First-principles data

formula, symmetry, method, remark, maximum zone-center phonon frequency (no LO-TO splitting) [cm⁻¹]
VReS3Se, P3m1, r²SCAN+D3(BJ), without LO-TO splitting, 434